Calculated properties

hexagonal ordered W0.25Mo0.75Se2 (P-6m2)
functional: PBE0
theoretical widest band gap in the vicinity of the Fermi level: 2.080 eV
theoretical HOMO-LUMO gap: 2.080 eV

tetragonal Ru2VTa (P4/mmm), (110) facet, 4.1 Å thick layer
functional: GGA-PBE
work function: 4.18 eV

hexagonal SnCdCu2 (P-6m2), (11-20) facet, 8.4 Å thick layer
functional: PET-MAD-S 1.6 (machine-learned potential)
surface formation energy: 0.93 J m-2

orthorhombic InBAl2Sb4 (Pmm2), Va_Sb^0 (next to 2 Al and 2 B), calculated in a cell of 32 atoms
functional: GGA-PBEsol
D(E) averaged from about 0.4 eV below to about 0.4 eV above E_F: 0.167 states/eV per atom